Computed values

Calculations on alpha-VIr (Cmmm) with r2SCAN, intrinsic part, bands filled at 300 K (remark: without its moments) yield a σ_SH (r2SCAN, spin ∥ spin current) of 85 ħ/e S/cm and a spin Hall conductivity σ_SH from the r2SCAN meta-GGA of 57 ħ/e S/cm.
With r2SCAN, intrinsic part, bands filled at 300 K, we obtain for Pt2Si (P-62m) a σ_SH (r2SCAN, spin ∥ spin current) of 200 ħ/e S/cm and a spin Hall conductivity σ_SH from the r2SCAN meta-GGA of 136 ħ/e S/cm.